Computed values

SrPbTi2O6 in Pmm2, no. 25 (+0.8% (100) biaxial strain) was studied in MACE-MPA-0 (machine-learned potential), where its mean atomic volume equals 13 Å3/atom.
Fe2CoPt in Cmmm was studied in PBE, where its net magnetic moment μ equals 1.9 Bohr magnetons per atom.
In2GaAlS6 in R3 was studied in MS2, where its average electron effective mass equals 0.14 m0.
galena (lead monosulfide) in Fm-3m, no. 225 was studied in PET-OMat-S (machine-learned potential), where its compression modulus equals 49 GPa. When it is measured, the bulk modulus is 52.88 GPa (galena, 298 K).
Within SCAN, LaFeO3 in R-3c is found to have a net magnetic moment μ of 0.8 Bohr magnetons per atom. Measurements on LaFeO3 (orthorhombic perovskite, Pnma) find a saturation moment per atom of 0.0088 μB (single crystal, in a saturating field, weak ferromagnetic moment of canted antiferromagnet, bulk).
ordered Ge0.5Si0.5C in P3m1, no. 156 (+2.4% (11-20) biaxial strain) was studied in PBEsol, where its out-of-plane strain normal to (11-20) equals -0.691 %.
Y5Co2In4 in Pbam, no. 55 was studied in PBE, where its E_form equals -0.4 eV atom⁻¹.
PbCl2-type barium diiodide (+3% (001) biaxial strain) was studied in PBE, where its lowest optical phonon frequency at Γ (imaginary shown as negative) equals 14.69 cm⁻¹.
ordered Ta0.5Nb0.5N in P2/m, no. 10 (under 12 GPa) was studied in LDA, where its maximum distance from Nb to its first-shell neighbors equals 2.195 Å and its volume strain ε_V equals -3.072 %.
ordered Ge0.4Si0.6 in R3m, no. 160 (+3% biaxial (0001) strain at constant perpendicular cell length) was studied in LDA (remark: doubtful: the gap is so narrow that the bands may be inverted), where its average electron effective mass equals 0.13 m0.
Within PBEsol, a freestanding sheet of bismuth(III) oxybromide is found to have a CBM depth below vacuum of 4.8 eV.
Within PBE, InVC2 in P3m1, no. 156 (+2% uniaxial strain parallel to [0001]) is found to have an average strain perpendicular to the loading direction of -0.446 %.
Within rev-vdW-DF2, Ge2InSbTe5 in P3m1 (+1.6% uniaxial strain along [1-100]) is found to have a mean density of states in a window of roughly ±0.2 eV centred on E_F of 0.325 states/eV per atom, a ΔE vs. the undeformed cell of 1.065 meV/atom and a stress along the uniaxial loading direction (positive for tension) of 0.690 GPa.
SnSiGe2O8 in P-1 (-0.5% biaxial strain in the (001) plane) was studied in MS2, where its mean atomic volume equals 10 Å3/atom.
Ru3Co in P-6m2, no. 187 was studied in LDA, where its net magnetic moment μ equals 0.2 Bohr magnetons per atom.
Within LDA, SnHf3O8 in P3m1 (+1.5% biaxial strain in the (0001) plane, other dimensions held) is found to have a reciprocal of the direction-averaged inverse hole effective mass of 1.701 m0, a ΔE vs. the undeformed cell of 7.236 meV/atom and a mean in-plane stress (negative in compression) of 2.791 GPa.